First-principles data

formula; case; theory; remark; result
diamond (C); substitutional Ag, charge +2, spin 1/2, about C3v symmetry, nucleus: C with 4 C at 1.52 to 1.55 Å, 2.25 Å from the atom with the most spin, mean of 3 alike; HSE06; -; "carbon-13 contact hyperfine coupling 35.7 MHz; dipolar ¹³C hyperfine coupling constant T (A∥ = a_iso + 2T) 5.38 MHz; site spin magnetisation (Voronoi-cell integration) 0.041 electrons; N_s↑ − N_s↓ in the atom's PAW sphere 0.005 electrons; N_p↑ − N_p↓ in the atom's PAW sphere 0.025 electrons"
sinoite (Si2N2O); substitutional C impurity at the N site paired with a substitutional C impurity at the N site, charge 0, spin 1, about C1 symmetry, nucleus: C with 3 Si at 1.80 to 1.81 Å, part of the defect, 2.88 Å from the atom with the most spin; r²SCAN on HSE06 geometries; in a test radical the isotropic part was over 25% off the all-electron value; "carbon-13 contact hyperfine coupling 55.8 MHz; dipolar ¹³C hyperfine coupling constant T (A∥ = a_iso + 2T) 33.8 MHz"